DFT results

AlCl3 adsorbed on hydroxylated hexagonal La2O3(0001), with 10.0 OH per nm², coverage 0.83 per nm², intact; HSE06-D3//r2SCAN+rVV10 (remark: not checked against measurements; partly dissociated, with a bond stretched by over 18%; one of several forms of this termination; the surface is metastable, as it has a lower form; a bond of the surface opens); energy of adsorption from half an isolated Al₂Cl₆ molecule -3.60 eV